First-principles data

Task: estimate the r2SCAN result for niobium tungsten hafnium oxide (Nb2WHfO8) (#65).
Answer: θD from the mean sound velocity 528.7 K

Task: estimate the r2SCAN result for niobium vanadium antimonide (NbV2Sb) (#40).
Answer: θD from the mean sound velocity 419.6 K

Q: What does HSE12s give for the Ta-Pt-Ni compound TaPtNi2 (#123)?
A: The θD from the mean sound velocity is 345.5 K.

Task: estimate the r2SCAN result for magnesium tantalum sulfide (MgTa2S4) (#44) (at 4 gigapascals).
Answer: θD from the mean sound velocity 282.1 K

Q: What does HISS give for calcium tin sulfide (CaSn2S3) (#164)?
A: The θD from the mean sound velocity is 331.4 K.

Q: What does PBEsol give for hafnium zinc cadmium silicide (Hf6Zn4CdSi) (#65)?
A: The θD from the mean sound velocity is 251.3 K.

Q: What does r2SCAN give for rubidium niobium oxide (Rb3NbO4) (#121)?
A: The θD from the mean sound velocity is 173.2 K.

Q: What does PET-MAD-S 1.6 (machine-learned potential) give for Mg2Au2Ga (Fdd2)?
A: The θD from the mean sound velocity is 194.0 K.

Q: What does HSEsol give for Cl2Fr3H (#164)?
A: The θD from the mean sound velocity is 106.7 K.

Q: What does PBEsol give for the Ti-Zn-Cd compound TiZnCd2 (#123) (same cell size and shape as TiZnIn2)?
A: The θD from the mean sound velocity is 259.4 K.

Q: What does r2SCAN give for BaPb2SeTe2 (#71) (same cell size and shape as SrPb2Te2Se)?
A: The θD from the mean sound velocity is 172.9 K.

Task: estimate the HSE06 result for CCoIrMgRu (#47).
Answer: θD from the mean sound velocity 543.4 K

Task: estimate the r2SCAN result for the Ti-Mn-Ir-Pt compound TiMnIrPt (#47) (remark: doubtful).
Answer: θD from the mean sound velocity 364.7 K

Q: What does PBEsol give for hafnium titanium oxide (Hf2TiO) (#9) (same cell size and shape as Hf2ZrO)?
A: The θD from the mean sound velocity is 305.3 K.

Q: What does vdW-DF-cx give for Sr2SH2 (P-3m1)?
A: The θD from the mean sound velocity is 352.3 K.

Task: estimate the PBEsol result for BeSnPBi (Cc).
Answer: θD from the mean sound velocity 266.0 K